Calculated properties

* Ga13Mg3 in Amm2, neutral Mg vacancy defect (next to 10 Ga and 2 Mg), 32-atom cell: DFT-r2SCAN (remark: doubtful) N(E) within ~0.4 eV of EF 0.387 states/eV per atom
* CCrNNb in P4/mmm, neutral Cr antisite on the Nb site, 32-atom cell: DFT-HSE06 N(E) within ~0.4 eV of EF 0.270 states/eV per atom, spin polarization around the Fermi energy -3.10 %, total spin moment ms of the cell 2.086 μB, largest local magnetic moment (spin contribution) 2.684 μB
* α-MoB2 in P6/mmm, Br substituting for B, 1 in 16: rMS-RPBEl N(E) within ~0.4 eV of EF 0.402 states/eV per atom
* Cu2NiPt in I4/mmm, substitutional Co impurity at the Ni site, 1 in 8: BEEF-vdW N(E) within ~0.4 eV of EF 1.242 states/eV per atom, largest local magnetic moment (spin contribution) 1.850 μB
* Au4PdY in R3m: DFT-PBEsol N(E) within ~0.4 eV of EF 0.423 states/eV per atom
* CoO2, Ru substituting for Co in a sheet, 1 in 12: r²SCAN+rVV10 N(E) within ~0.4 eV of EF 0.365 states/eV per atom, spin polarization around the Fermi energy -86.71 %, total spin moment ms of the cell 13 μB, largest local magnetic moment (spin contribution) 1.720 μB
* AuIn2Sc3 in P4/mmm: DFT-HSE06 N(E) within ~0.4 eV of EF 0.589 states/eV per atom
* Ca2Ag5Zn5 in Pmmm: DFT-PBEsol N(E) within ~0.4 eV of EF 0.429 states/eV per atom
* C5Si2TiW2 in P3m1: OFR2 N(E) within ~0.4 eV of EF 0.426 states/eV per atom
* GaMg14Zn in P-6m2: DFT-PBEsol N(E) within ~0.4 eV of EF 0.373 states/eV per atom
* AuMg3 in P6_3cm, substitutional In impurity at the Au site, 1 in 6: DFT-HSE06 N(E) within ~0.4 eV of EF 0.244 states/eV per atom
* ordered CaMg0.5Zn0.5Bi2 in C2, substitutional Au impurity at the Zn site, 1 in 4: BLYP N(E) within ~0.4 eV of EF 0.216 states/eV per atom
* CoIrO6Pb in P312, neutral F interstitial, 27-atom cell: DFT (LDA) N(E) within ~0.4 eV of EF 0.597 states/eV per atom
* iron(II,III) oxide in Amm2, substitutional Zr impurity at the Fe site (site 1 of 2), 1 in 18: r²SCAN+rVV10 N(E) within ~0.4 eV of EF 0.309 states/eV per atom, spin polarization around the Fermi energy -18.75 %, total spin moment ms of the cell 4.588 μB, largest local magnetic moment (spin contribution) 3.834 μB
* Ni7Cu5 in Pmm2: WC N(E) within ~0.4 eV of EF 1.190 states/eV per atom, spin polarization around the Fermi energy -43.15 %, largest local magnetic moment (spin contribution) 0.489 μB
* MgSc2Ru4Al in P4/mmm: DFT-PBEsol N(E) within ~0.4 eV of EF 0.973 states/eV per atom